Simulation summary

When Mn2Co4TlGa in R-3m, rhombohedral is calculated with PET-OMat-S (machine-learned potential) (remark: without LO-TO splitting), the highest zone-center phonon frequency is 255 cm⁻¹.
We ran GGA-PBEsol on Zn4SeS3 in P-43m (remark: without LO-TO splitting) and found that its highest zone-center phonon frequency is 310 cm⁻¹.
We ran LDA on HgZnSe2 in R3m, rhombohedral (remark: without LO-TO splitting) and found that its highest zone-center phonon frequency is 217 cm⁻¹.
Experimentally, AgF (Fm-3m) has a zone-centre TO phonon of 5.1 THz (NaCl structure). When rock-salt AgF in Fm-3m, cubic is calculated with LDA (remark: without LO-TO splitting), the highest zone-center phonon frequency is 215 cm⁻¹.
We ran bond-order (force field) on ZnCd3Te4 in P-43m, cubic (uniaxial strain ε = -2.4% along [110]) (remark: without LO-TO splitting) and found that its highest zone-center phonon frequency is 224 cm⁻¹.
When Mo6Cu7 in R-3m is calculated with MACE-MPA-0 (machine-learned potential) (remark: without LO-TO splitting), the highest zone-center phonon frequency is 325 cm⁻¹.
We ran PET-OMat-S (machine-learned potential) on LiAlS2 in R-3m (remark: without LO-TO splitting) and found that its highest zone-center phonon frequency is 461 cm⁻¹.
When cubic antiperovskite Ca3SbN (uniaxial strain ε = -2% along [110]) is calculated with GGA-PBE (remark: without LO-TO splitting), the highest zone-center phonon frequency is 335 cm⁻¹.
When CaSb2O6 in P-31m, trigonal (constrained to the PbSb2O6 lattice) is calculated with GGA-PBEsol (remark: without LO-TO splitting), the highest zone-center phonon frequency is 613 cm⁻¹.
We ran GGA-PBE on Li4H3O3I in P2_1/m, monoclinic (constrained to the Li4H3O3Br lattice) (remark: without LO-TO splitting) and found that its highest zone-center phonon frequency is 3658 cm⁻¹.
We ran PET-OMat-S (machine-learned potential) on NiCu5Al2 in R-3m, rhombohedral (remark: without LO-TO splitting) and found that its highest zone-center phonon frequency is 299 cm⁻¹.
When Ta3VC4 in Pm-3m is calculated with SevenNet-0 (machine-learned potential) (remark: without LO-TO splitting), the highest zone-center phonon frequency is 551 cm⁻¹.